First-principles data

At the GGA-PBEsol level, Ti₃CoIr₂Al₆ (space group Cmmm, #65) (under an applied pressure of 10 GPa) (remark: without LO-TO splitting) shows a top optical phonon of 406 cm-1. According to r²SCAN, Pd₅Sn (space group C2/m, #12) has a lowest optical phonon at the zone centre (negative if imaginary) of 78.93 cm⁻¹. At the HSE12s level, YZrZnCd (space group I4/mmm) shows a lowest optical phonon at the zone centre (negative if imaginary) of 68.67 cm⁻¹. At the AM05 level, CaH₄O₂BrCl (space group Cm, #8) (remark: without LO-TO splitting) shows a top optical phonon of 3352 cm-1.